Calculated properties

* amorphous InGaZnO4 surface bearing 6.9 OH groups per nm², reaction [C4H9S]* + Ru(EtCp)2 → EtCp* + [C4H9S]Ru(EtCp) (Ru(EtCp)2 = bis(ethylcyclopentadienyl)ruthenium) at a full inhibitor layer of butanethiol (bound by BuSH + OH* → C4H9S* + H2O; 5.2 per nm²), less one molecule per cell,, supercell area of 1.16 nm²: r2SCAN+rVV10 (remark: not checked against measurements; a lower path may exist; from a constrained structure, not a true saddle; one patch of a glass that a learned potential made; the slab has a lower form) saddle-point energy relative to the isolated reactants 3.85 eV, transition-state energy relative to the adsorbed state 4.55 eV
* one H atom captured by and sitting in an O vacancy of amorphous Ga2O3, averaged across sites: HISS (remark: a learned potential made the glass; not checked against measurements) energy change per H on filling the vacancy from H2 gas (negative if energy is released), charge state 0 when empty and +1 when filled, E_F = E_C 0.55 eV, energy change per H on filling the vacancy from H2 gas (negative if energy is released), charge state +2 when empty and +1 when filled, E_F = E_C -1.71 eV
* α-cristobalite SiO2(101) with 4.9 single silanols per nm², etch step (*O)SiF3 + CHF3(g) → *OCHF2 + SiF4(g) (CHF3 breaking the last Si-O back bond; once the site has reacted with 2 HF), 1.63 nm² cell: r2SCAN+rVV10 ZPE correction to E_a (adsorbed state → TS) -0.06 eV, change in zero-point energy from the separated reactants to the transition state -0.04 eV, ΔZPE_ads (before reaction) 0.02 eV, ZPVE term in ΔE_r (sep. reactants → sep. products) 0.00 eV
* gas-phase dissociative electron attachment e⁻ + PMe2(OSiMe3) → PMe(OSiMe3)⁻ + CH3: PBE0-D3(BJ)//ωB97X-D3(BJ) (remark: not checked against measurements) E_th (thermochemical, 0 K) 2.49 eV
* an O vacancy near the interface of Al2O3 on Al0.25Ga0.75N(0001), 2.9 Å into the amorphous Al2O3 from interface 2, the N face, (000-1), of Al0.25Ga0.75N against Al2O3, at a site bonded to 3 Al: HISS (remark: one site in one model; a metastable level in HSE06; the same calculation in HSE06 missed its lab check) E(+1/0) − E_V, with E_V of Al0.25Ga0.75N 2.04 eV
* gas-phase reaction ReCp(CO)2(PEt3) → ReCp(CO)2 + PEt3: a collision-limit estimate on CCSD(T)//PBE0-D3(BJ) (remark: not checked against measurements) log10(k∞,max/s⁻¹) at 200 °C -13.3, log10(k∞,max/s⁻¹) at 300 °C -7.5, log10(k∞,max/s⁻¹) at 400 °C -3.3
* cleavage of fluorine from surface-bound AlF3, with AlF2 and F both staying adsorbed, on Al3Ta(110) terminated by aluminum: harmonic transition-state theory on r2SCAN+rVV10//rev-vdW-DF2 (remark: the same calculation in rev-vdW-DF2 missed its lab check on barriers) base-10 logarithm of the forward reaction rate constant in s⁻¹ at 200 °C 3.9, base-10 logarithm of the forward reaction rate constant in s⁻¹ at 300 °C 5.7, base-10 logarithm of the forward reaction rate constant in s⁻¹ at 400 °C 6.8, log10 k_b (s⁻¹ per site, unit coverages) at 300 °C 13.1, log10 of the reactive sticking coefficient at 300 °C 0.0
* clean (110)-oriented InP surface, reaction Ga (adatom) + In (top layer) → Ga (top layer) + In (adatom) (an adatom's exchange into the top layer), surface supercell of 1.47 nm²: rev-vdW-DF2//r2SCAN+rVV10 (remark: not checked against measurements) energy barrier 1.02 eV, ΔE‡_rev 1.45 eV
* SiMe4 adsorbed on Ru(0001), with a quarter layer of O in hcp hollows (2×2), coverage 0.99 per nm², intact: r2SCAN+rVV10 net Bader charge of the adsorbate 0.08 e, work function shift upon adsorption -0.68 eV
* isolated system of one neutral sodium atom and one neutral molybdenum atom, head-on impact, CM-frame energies, lowest electronic state obtained: scalar-relativistic r2SCAN (remark: not checked against measurements) distance of closest approach at 1000 eV 0.4889 Å, distance of closest approach at 3000 eV 0.3199 Å
* cubic In2O3 (Ia-3) doped with 1.9×10²¹ cm⁻³ Ti (6.25% of the In sites), periodic array of neutral dopants, site beside 6 O, at the undoped r2SCAN lattice, site symmetry 2: r2SCAN meta-GGA (remark: not checked against measurements; another form is close in energy, and other methods may prefer it) Δ_SOC(E_F − E_C) for the undoped host with rigid bands at the same electron concentration n -0.002 eV
* orthorhombic Hf0.5Zr0.5O2 between W(001) electrodes with 6.0 more O per nm², added Al atom (bonded to 4 O at 1.80 to 1.85 Å; 3.1 Å into the orthorhombic Hf0.5Zr0.5O2 from the electrode's outer plane that the polarization points towards) at Al on Zr's site (3.1 Å into the orthorhombic Hf0.5Zr0.5O2 from the electrode's outer plane that the polarization points towards) in a stack: r2SCAN meta-GGA (remark: one small model of the interface; the stack has a lower, rebuilt form) Al Bader charge (ground state) 2.58 e, occupancy gain of the atom carrying the core hole (states within about ±1 eV of E_F) 0.01
* GaF3(01-12) (5-fold-coordinated site), reaction Ga* + 3 F* + PMe3(g) → Ga vacancy + GaF3(PMe3)(g) at a top Ga atom (originally bonded to 5 F), cell area 2.01 nm²: HSE06-D3(BJ)//r2SCAN+rVV10 (remark: not checked against measurements) overall reaction energy per atom removed 2.44 eV
* reaction Al(CH3)2(Cp)* → Al(CH3)(Cp)* + CH3* on Al/Sc-terminated Al3Sc(111): harmonic transition-state theory on r2SCAN+rVV10//rev-vdW-DF2 (remark: the same calculation in rev-vdW-DF2 missed its lab check on barriers) base-10 logarithm of the forward reaction rate constant in s⁻¹ at 200 °C 7.8, base-10 logarithm of the forward reaction rate constant in s⁻¹ at 300 °C 8.6, base-10 logarithm of the forward reaction rate constant in s⁻¹ at 400 °C 9.1, log10 k_b (s⁻¹ per site, unit coverages) at 300 °C 7.9, log10 of the reactive sticking coefficient at 300 °C 0.0
* a-In–Ga–Zn–O with cation ratio In:Ga:Zn = 3:1:1, O atom (of a hydroxyl; neighbours In at 2.13 Å (which has 6 O), In at 2.35 Å (6 O), In at 2.63 Å (6 O); H at 0.991 Å; 0.99 Å from the defect) at an O vacancy holding two H (charge +2; as one H on metal and a hydroxyl; the missing O was bonded to 3 In; nearest metals In at 1.8 Å, In at 2.5 Å, In at 2.7 Å, Zn at 3.3 Å and In at 3.5 Å): r2SCAN meta-GGA (remark: such values missed their lab check; a learned potential made the glass; the sign means little, as η is near 1) ¹⁷O quadrupole coupling constant (C_Q) 4.66 MHz, quadrupole asymmetry parameter η 1
* anatase TiO2 co-doped with 1 La and 1 Ta on Ti sites per 8 formula units, lowest in energy of the arrangements tried, cell shape and volume relaxed, space group P1, parent anatase cell axes with a ≤ b: PBEsol on r2SCAN+rVV10 geometries (remark: not checked against measurements) average BEC of Ta along a 8.74 e, mean tantalum dynamical effective charge along the b axis 7.07 e, avg. Ta Born effective charge (BEC, cc component) 7.20 e, average BEC of O along a -3.06 e, mean oxygen dynamical effective charge along the b axis -3.00 e, avg. O Born effective charge (BEC, cc component) -2.70 e